DFT results

DD-PBE0 on HSE06 geometries predicts that a Mg-for-Al substitution adjacent to a Ga-for-Al substitution in sapphire (aluminium oxide) (charge 0, spin 1/2, about C1 symmetry, nucleus: Al with 6 O at 1.83 to 2.01 Å, 1.84 Å from the atom with the most spin) (remark: the isotropic part lacks core polarization) has a ²⁷Al isotropic hyperfine coupling constant of -25.7 MHz and an axial part b of the aluminum-27 hyperfine interaction (A∥ = A_iso + 2b) of 1.16 MHz.

r²SCAN on HSE06 geometries gives a Co-for-Al substitution in wurtzite aluminium nitride (charge -1, spin 3/2, about C3v symmetry, nucleus: Al with 4 N at 1.89 Å, 4.99 Å from the atom with the most spin) (remark: the isotropic part lacks core polarization) a ²⁷Al isotropic hyperfine coupling constant of 1.39 MHz and an axial part b of the aluminum-27 hyperfine interaction (A∥ = A_iso + 2b) of 0.27 MHz.